| Formula | Symmetry | Case | Method | Remark | E_surf [J m-2] |
|---|---|---|---|---|---|
| In2AuPd8 | C2/m | (001)-oriented surface, 6.0-Å-thick slab | PBEsol | - | 1.63 |
| Ir5Ru | P4/mmm | (110)-oriented surface, 7.6-Å-thick slab | HSE06 | doubtful: it includes the strain energy of another functional's geometry | 3.51 |
| NiNa2RbO2 | I4/mmm | (100)-oriented surface, 9.3-Å-thick slab | r2SCAN | doubtful: the reference from which the result counts may be unsound | 0.30 |
| ThIrAl | P-62m | (10-10) surface, 6.2 Å film | SevenNet-0 (machine-learned potential) | - | 1.14 |
| NiRu2Sc3 | P4/mmm | (110)-oriented surface, 4.5-Å-thick slab | SevenNet-0 (machine-learned potential) | - | 1.30 |
| InAg8 | I4/mmm | (001)-oriented surface, 8.3-Å-thick slab | r2SCAN | - | 0.98 |
| IrHf2Si2 | Immm | (100)-oriented surface, 7.5-Å-thick slab | HSE06 | doubtful: it includes the strain energy of another functional's geometry | 2.71 |
| Sc8C2N3 | C2/m | (110) surface, 11.0 Å film | PBEsol | - | 1.68 |
| TlHgCl | P4/nmm | (100)-oriented surface, 6.5-Å-thick slab | PBEsol | - | 0.23 |
| WYN3 | Ama2 | (010)-oriented surface, 21.7-Å-thick slab | PBEsol | - | 1.04 |
| Ca2N2S | C2/c | (010)-oriented surface, 3.9-Å-thick slab | TM | doubtful: it includes the strain energy of another functional's geometry | 0.86 |
| PdNi4 | C2/m | (001) surface, 5.3 Å film | MEAM (force field) | - | 2.01 |
| L12 Pd3Ti | Pm-3m | (311)-oriented surface, 7.0-Å-thick slab | EAM (force field) | - | 1.70 |
| CuAg3 | P4/nmm | (100)-oriented surface, 5.7-Å-thick slab | HSE06 | doubtful: it includes the strain energy of another functional's geometry | 0.96 |
| MoNaF6 | Fm-3m | (001)-oriented surface, 12.5-Å-thick slab | CHGNet 0.3.0 (machine-learned potential) | - | 0.09 |
| CuAg4Mg5 | P4/mmm | (110)-oriented surface, 9.1-Å-thick slab | r2SCAN | - | 0.98 |